Compound; Symmetry; System; Functional; Result; observed
Ti2NbVS8; Pmmm; [010]–[100] shear strain: +3%; PBE; magnetic moment per atom 0.1 μB per atom; -
ordered CrW0.5Mo0.5N2; Cm; under biaxial strain of +2.4% in the (100) plane; PBE; V/N 10 Å3/atom; -
ordered MoSe1.5Te0.5; P3m1; under biaxial strain of -1% in the (0001) plane; PBE+D3(BJ); V/N 20 Å3/atom; -
MnFeAs; P4/nmm; -; PBE; "a 3.732 Å; c-axis lattice parameter 5.842 Å; density 7.582 g/cm3; avg. NN distance rNN 2.406 Å"; a = 3.735, c = 6.035 Å (Cu2Sb type)